HSE06 gives Sr on Ga's site in wurtzite GaN in P63mc (charge 0, spin 1/2, about Cs symmetry, nucleus: Ga with 4 N at 1.92 to 1.96 Å, 1.96 Å from the atom with the most spin, mean of 2 alike) (remark: the isotropic part lacks core polarization) an isotropic hf interaction constant a of ⁶⁹Ga of -85.2 MHz and a ⁶⁹Ga anisotropic hyperfine parameter b (A∥ = a + 2b) of -1.25 MHz.